First-principles data

Q: What does DFT-PBEsol give for Co₃Fe₂Pt₃ [P-4m2]?
A: The net spin moment is 1.48 Bohr magnetons per atom.

Task: estimate the WC result for La₂O₆TiV [Fm-3m].
Answer: net spin moment 0.16 Bohr magnetons per atom

Task: estimate the DFT-r2SCAN result for Nd2CuO4 [I4/mmm] (-0.75% biaxial strain in the (001) plane).
Answer: net spin moment 0.82 Bohr magnetons per atom

Q: What does PBE+rVV10L give for hexagonal FeTe [P63/mmc] (+1% uniaxial strain along [0001], other dimensions held)?
A: The net spin moment is 0.77 Bohr magnetons per atom.

Task: estimate the DFT-r2SCAN result for MoVS4 [P-6m2].
Answer: net spin moment 0.16 Bohr magnetons per atom

Q: What does DFT-r2SCAN give for Ba₂HfO₆Ru [P4/mmm] (-1.6% biaxial strain in the (001) plane) (remark: not the ground state)?
A: The net spin moment is 0.20 Bohr magnetons per atom.

Q: What does RPBE give for FeMn₃Ni₁₂ [P4/mmm] (+3% biaxial strain in the (001) plane)?
A: The net spin moment is 1.21 Bohr magnetons per atom.

When unstrained Ni (fcc, Fm-3m) is measured, the saturation moment per atom is 0.61 μB.
Q: What does RPBE give for Ni [Fm-3m] (-1.5% uniaxial strain along [110])?
A: The net spin moment is 0.66 Bohr magnetons per atom.

Q: What does DFT-r2SCAN give for BiCaMn₄O₇ [C2]?
A: The net spin moment is 0.00 Bohr magnetons per atom.

Task: estimate the PBE+U result for Ca₂O₁₀Sr₂V₃ [I4/mmm].
Answer: net spin moment 0.18 Bohr magnetons per atom

Q: What does DFT-PBEsol give for Br₂V [P-3m1] (on the lattice of VI2)?
A: The net spin moment is 1.00 Bohr magnetons per atom.

Task: estimate the DFT-r2SCAN result for Ag3Fe3MnO8 [R-3m].
Answer: net spin moment 0.80 Bohr magnetons per atom